1. unpassivated clean GaN(10$\bar{1}$0) surface, reaction H2O(g) → OH* + H* (dissociative adsorption; OH goes to the Ga atom and H to the N atom) at two top atoms that face each other across a trough (bare Ga and bare N), periodic surface cell, 1.32 nm²: r2SCAN+rVV10 O-Ga internuclear distance across the new bond in the optimized product structure 1.83 Å, H-N internuclear distance across the new bond in the optimized product structure 1.03 Å